Compound	System	Theory	Remark	Result
(2×1)-reconstructed Si(100) surface with one H per dimer atom, of which 5.1 per nm² are then replaced with I	recoil ejection of I from the surface, I recoil perpendicular to and away from the surface, outermost site, 1 I–Si surface bond, cell area 1.18 nm², 0 K	PBEsol on r²SCAN geometries	the same calculation in r2SCAN missed its lab check on differences between elements' cohesive energies	E<sub>removal</sub> (neutral I to infinite separation, unrelaxed) 3.18 eV
Si0.5Ge0.5(100)-(2×1), with one H on each dimer atom, then modified (added HF: 2.4 per nm²)	recoil ejection of H from the surface, kick along the outward normal to the H atom, which has 1 H-Ge bond to the surface and lies 1.66 Å below the highest atom, 1.22 nm² cell at 0 K	r²SCAN	not checked against measurements	E<sub>removal</sub> (neutral H to infinite separation, unrelaxed) 3.19 eV
clean Al(111) surface after addition of 10.9 O/nm²	recoil ejection of O from the surface, O knocked outward at 0° to the surface normal, starting 0.02 Å below the highest atom, 3 O-Al bonds to the substrate, 0.83 nm² supercell at 0 K	r²SCAN+rVV10 on r²SCAN geometries	the same calculation in r2SCAN missed its lab check on differences between elements' cohesive energies	E<sub>removal</sub> (neutral O to infinite separation, unrelaxed) 8.53 eV
amorphous HfO<sub>2</sub> with 6.7 OH per nm², then with OH replaced by Cl at 5.0 per nm²	recoil ejection of HfCl from the surface, outward-normal kick to the whole HfCl group, 3 Hf-O and 2 Hf-Cl bonds to the surface, Hf 2.36 Å below the highest atom, 1.19 nm² cell, 0 K	r²SCAN+rVV10 on r²SCAN geometries	not checked against measurements; a learned potential made the glass	ΔE for removal of neutral HfCl to infinity (all atoms frozen) 19.23 eV